DFT results

Q: What does PBEsol give for an Ir substitutional on Pt in PtCa2Si (No. 160) (1 of 7 replaced)?
A: The average DOS within approximately ±0.4 eV of the Fermi level is 0.690 states/eV per atom.

Q: What does MVS give for neutral interstitial He in D019 titanium trialuminide (48-atom supercell)?
A: The average DOS within approximately ±0.4 eV of the Fermi level is 0.473 states/eV per atom.

Task: estimate the PBEsol result for Ga substituting for B (site 3 of 4) in FeCo2NiB4 (Pm) (1 in 16).
Answer: average DOS within approximately ±0.4 eV of the Fermi level 0.409 states/eV per atom

Task: estimate the HSE06 result for As substituting for Sn in CaIrSn (P31m) (1 in 9).
Answer: average DOS within approximately ±0.4 eV of the Fermi level 0.340 states/eV per atom